rock salt ZnO with Ge on 2.08% of the cation sites and compensating vacancies on 2.08% of the cation sites (stress-free, one quasi-random Zn46GeO48 cell) was studied in LDA (remark: the same calculation in r2SCAN+rVV10 missed its lab check), where its total energy relative to the wurtzite structure equals 170.5 meV per formula unit.

zinc blende GaN with Be on 12.5% of the cation sites and Si on 12.5% of the cation sites (stress-free, one quasi-random Ga36Be6Si6N48 cell) was studied in r²SCAN+rVV10 (remark: not checked against measurements), where its total energy relative to the wurtzite structure equals -18.1 meV per formula unit.

cation-anion co-doped bulk Al0.67Sc0.33N in the graphite-like hexagonal phase (sheets held planar, Si replacing 4.17% of cations and C replacing 4.17% of anions) (zero pressure, one Al30Sc16Si2C2N46 SQS) was studied in HSE06 on r²SCAN+rVV10 geometries (remark: not checked against measurements), where its total energy relative to the wurtzite structure equals 110.9 meV per formula unit.

layered hexagonal phase of AlN containing lithium at 2.08% and hafnium at 4.17% of the cation sites, constrained to stay flat (zero pressure, one Al45Hf2LiN48 SQS) was studied in r2SCAN (remark: not checked against measurements), where its total energy relative to the wurtzite structure equals 185.8 meV per formula unit.